## tungstenite (tungsten disulfide) (P6<sub>3</sub>/mmc)
r2SCAN+rVV10 results
shear modulus: 43 GPa
Young's modulus: 105 GPa
observed: WS2 (P63/mmc): Young's modulus 302.4 GPa (monolayer)

## NaCuHfSe<sub>3</sub> (Pnma)
r²SCAN results
shear modulus: 19 GPa
Young's modulus: 48 GPa

## Ag<sub>8</sub>Hg<sub>3</sub>Ge<sub>4</sub>MoO<sub>16</sub> (C2)
r²SCAN results
shear modulus: 13 GPa
Young's modulus: 36 GPa

## Hf<sub>4</sub>NiN<sub>2</sub> (Cmcm)
r²SCAN results
shear modulus: 125 GPa
Young's modulus: 311 GPa

## Ca<sub>2</sub>MgTeO<sub>6</sub> (C2/m)
r²SCAN results
shear modulus: 73 GPa
Young's modulus: 187 GPa

## Tl<sub>2</sub>MnGeTe<sub>4</sub> (I-42m)
r2SCAN+rVV10 results
shear modulus: 14 GPa
Young's modulus: 36 GPa

## W8Cr (I4/mmm)
r²SCAN results
shear modulus: 156 GPa
Young's modulus: 401 GPa

## Ca<sub>2</sub>Ag<sub>2</sub>Hg (P4/mbm)
r2SCAN+rVV10 results
shear modulus: 17 GPa
Young's modulus: 46 GPa

## La<sub>6</sub>Pd<sub>13</sub>Zn<sub>4</sub> (Im-3m)
r²SCAN results
shear modulus: 37 GPa
Young's modulus: 98 GPa

## Fe<sub>3</sub>Al<sub>2</sub>Ge (P6<sub>3</sub>/mmc)
r²SCAN results
shear modulus: 76 GPa
Young's modulus: 193 GPa

## MgPd6In (I4mm)
r²SCAN results
shear modulus: 46 GPa
Young's modulus: 124 GPa

## GaAlSb<sub>2</sub> (I-42d)
r2SCAN+rVV10 results
shear modulus: 33 GPa
Young's modulus: 84 GPa

## Lu2OsIr3 (P63/mmc)
r2SCAN+rVV10 results
shear modulus: 93 GPa
Young's modulus: 248 GPa

## Zn5Al7 (P-3m1)
r²SCAN results
shear modulus: 31 GPa
Young's modulus: 83 GPa

## In<sub>2</sub>AlAsSe<sub>3</sub> (Cm)
r2SCAN+rVV10 results
shear modulus: 21 GPa
Young's modulus: 52 GPa

## Mg4Ni (I4/m)
r²SCAN results
shear modulus: 32 GPa
Young's modulus: 79 GPa